Simulation summary

K2PbF2I4 (I4/mmm) | SevenNet-l3i5 (machine-learned potential) (remark: without LO-TO splitting) | top zone-centre optical mode: 378 1/cm
Cu3Sn2Sb (P4/mmm) | PET-OMAD-S (machine-learned potential) (remark: without LO-TO splitting) | top zone-centre optical mode: 121 1/cm
Al₃Ni₂Co₃Ti₂ (P4mm, no. 99) | PET-OMat-S (machine-learned potential) (remark: without LO-TO splitting) | top zone-centre optical mode: 358 1/cm
Pt₅Mo (P4/mmm, no. 123) | r2SCAN (remark: without LO-TO splitting) | top zone-centre optical mode: 227 1/cm